First-principles data

compound & symmetry & case & method & remark & hole mass (harmonic mean over directions) [m_e] & measured \\
\hline
BAl$_{3}$As$_{2}$P$_{2}$ & Pm & - & LAK & - & 0.431 & - \\
Na$_{3}$Mn$_{2}$BiO$_{6}$ & C2 & - & WC & doubtful & 1.998 & - \\
ZrSnPtS$_{6}$ & P3m1 & - & r2SCAN+D3(BJ) & - & 1.386 & - \\
SrGe$_{4}$Se$_{4}$S & Immm & - & DFT-r2SCAN & doubtful & 0.108 & - \\
C6H6AlIO2 & P-1 & - & PBEsol+D3 & doubtful & 2.776 & - \\
YLu2TaO7 & Cmcm & - & DFT-r2SCAN & - & 1.615 & - \\
InGa$_{5}$Te$_{3}$Se$_{3}$ & Cm & - & r2SCAN+D3(BJ) & - & 0.420 & - \\
C$_{6}$H$_{8}$As$_{2}$ & P2$_{1}$/c & - & r2SCAN+D4 & - & 0.474 & - \\
Ca$_{4}$Sb$_{2}$S & I4/mmm & - & rev-vdW-DF2 & - & 0.281 & - \\
Cd$_{3}$Zn$_{2}$Te$_{4}$Se & Cm & - & SG4 & - & 0.150 & - \\
α-Al$_{4}$SiC$_{4}$ & - & at 4.5 GPa & PBEsol+D3(BJ) & - & 1.096 & - \\
PtSeO$_{4}$ & Cmcm & at 7.5 GPa & DFT-PBEsol & doubtful & 1.733 & - \\
Ca4ZnTe5 & R-3m & - & DFT-r2SCAN & - & 0.382 & - \\
ZnGa$_{2}$S$_{4}$ & Fd-3m & - & DFT-PBEsol & - & 0.672 & - \\
CsRbReO$_{4}$ & I-4 & - & DFT (LDA) & doubtful: the gap is so narrow that the bands may be inverted & 6.329 & - \\
beta-SnS & Cmcm & -1% biaxial strain in the (010) plane & optB88-vdW & doubtful: the gap is so narrow that the bands may be inverted & 0.140 & unstrained SnS (orthorhombic, Pnma): hole mass = 0.95 m_e (density-of-states) \\